{"compound": "Ba2Sr2BiSbTe", "space_group": "P212121", "method": "r²SCAN+rVV10", "frequency shift per unit pressure of the highest Gamma-point phonon [cm⁻¹ per GPa]": 3.82, "mode Grüneisen parameter of the highest-frequency zone-center phonon": 0.93, "pressure coefficient of the highest-frequency Raman mode [cm⁻¹ per GPa]": 3.82, "minimum Grüneisen parameter of zone-center modes above 50 cm⁻¹": 0.60, "bulk modulus under hydrostatic pressure [GPa]": 31, "maximum zone-center phonon frequency without the nonanalytic correction [cm^-1]": 128}